First-principles data

Within DFT-r2SCAN, the (010) Ir5Ti6 surface [Cmmm, orthorhombic] (slab thickness = 12.7 Å) is found to have an avg. NN distance r_NN of 2.580 Å, a slab thickness d between the centres of the outermost atoms of 10.85 Å and a shortest interatomic distance d_min of 2.448 Å.
Within r2SCAN+D3(BJ), a freestanding sheet of ReWTaS6 [Cm, monoclinic] (3-layer slab) is found to have an avg. NN distance r_NN of 2.399 Å, an out-of-plane distance between the outermost atoms of 15.60 Å and an average layer spacing d_avg of 6.209 Å.